Computed values

| compound | space group | case | functional | remark | result |
|---|---|---|---|---|---|
| Nb2HfP | Cmcm | +1.5% biaxial strain parallel to (001) | DFT-r2SCAN | - | volume per atom 17.7 Å3/atom |
| Ni3CuO | Pm-3m | - | PET-OMat-S (machine-learned potential) | - | longitudinal wave velocity of the polycrystalline aggregate 4.237 km/s; transverse sound velocity vt of the polycrystalline aggregate 2.269 km/s; θD from elastic constants 333.4 K |
| RhCo5Mo2 | Amm2 | +3% biaxial strain parallel to (010) | DFT-PBEsol | - | longest Mo bond length in the first coordination shell 2.694 Å; perpendicular strain ε⊥ along the (010) normal -1.931 % |
| CsLi2Cl3 | P-4m2 | on the lattice of CsLi2Br3 | DFT-HSE06 | doubtful | harmonic average of the effective mass of holes over crystal directions 2.983 m_e |
| Ag2In4BiSbTe4 | C222 | - | DFT (LDA) | - | ΔEf -0.08 eV/atom |
| Sr4ZnCdSn4O2S12 | P-4 | on the lattice of Sr4ZnCdGe4O2S12 | DFT-PBEsol | - | electron band mass 0.23 m_e |
| AlInPSb | P21/m | +2% biaxial strain parallel to (001) | DFT-r2SCAN | doubtful | energy relative to the unstrained structure 4.386 meV atom⁻¹ |
| In4N2PSb | Cm | - | r²SCAN+rVV10 | - | electronic density of states near the Fermi level (within about 0.2 eV) 0.161 states/eV per atom |
| CoMoTiZr | P4mm | - | DFT-PBEsol | - | element-resolved orbital moment for the most magnetic element 0.029 Bohr magnetons |
| Ti2WMo3C6 | P-3m1 | - | MS1 | doubtful: it includes the strain energy of another functional's geometry | ΔEf -0.15 eV/atom |
| OsLaRa2O6 | Fm-3m | - | DFT-PBEsol | - | electronic density of states near the Fermi level (within about 0.2 eV) 0.261 states/eV per atom; near-EF spin polarization 51.23 %; maximum site-projected spin moment 1.869 Bohr magnetons |
| AlRhCo | P3m1 | - | DFT-PBEsol | - | net magnetic moment μ 0.58 Bohr magnetons per atom |
| InCo6Sb | P4/mmm | - | DFT-PBEsol | - | net magnetic moment μ 0.79 Bohr magnetons per atom |
| In5GaAlP7 | R3m | +2.4% biaxial strain in the (0001) plane | PET-OMat-S (machine-learned potential) | - | volume per atom 25.7 Å3/atom |
| Al6OsReU4 | P-3m1 | uniaxial strain ε = +1.5% along [0001] | DFT-r2SCAN | - | electronic density of states near the Fermi level (within about 0.4 eV) 0.845 states/eV per atom; near-EF spin polarization 59.94 %; maximum site-projected spin moment 2.377 Bohr magnetons |
| Ge4SeSTe2 | I-4 | - | DFT-r2SCAN | - | electronic density of states near the Fermi level (within about 0.2 eV) 0.362 states/eV per atom |
| Y2ScNbO7 | Cmcm | - | DFT-r2SCAN | - | crystal density 5.120 g/cm3; avg. NN distance rNN 2.083 Å; lattice constant a 10.49 Å; cell parameter along the b axis 7.250 Å; cell parameter along the c axis 7.295 Å; mean Y-site bond distance (CN = 7) 2.325 Å |
| COS (carbon oxysulfide) | R3m | +2% biaxial strain parallel to (10-10) | HSE06+D3 | - | electron band mass 1.51 m_e |
| HfAl2MgO6 | R3 | - | SevenNet-l3i5 (machine-learned potential) | - | volume per atom 10.0 Å3/atom |
| C6H4BClF3AsO2 | C2/c | - | SevenNet-0+D3(BJ) (machine-learned potential) | - | ΔEf -0.69 eV/atom |
| Mn4MgS3Se2 | R3m | - | DFT-HSE06 | not the ground state | maximum site-projected spin moment 4.603 Bohr magnetons |
| RuPd8Fe2 | C2/m | - | DFT-r2SCAN | - | mean Ru-site bond distance (CN = 12) 2.769 Å |
| Mo5NbTa2 | I4/mmm | - | DFT-PBEsol | without LO-TO splitting | highest phonon wavenumber at q = 0 (without LO–TO splitting) 265 cm-1 |
| InFe2Ti | P4/mmm | - | SevenNet-0 (machine-learned potential) | doubtful: it relaxed to a cell whose proportions differ from the given one's by over 8% | second-order elastic constant C11 127.9 GPa; second-order elastic constant C12 116.3 GPa; second-order elastic constant C13 110.5 GPa; second-order elastic constant C33 173.2 GPa; second-order elastic constant C44 32.14 GPa |